Within GFN1-xTB (tight binding), B4N2AsP (Pm) is found to have a volume of 9.2 Å³/atom.

Within BEEF-vdW, Rb2MgCdAs2 (P-4m2) is found to have a volume of 30.7 Å³/atom.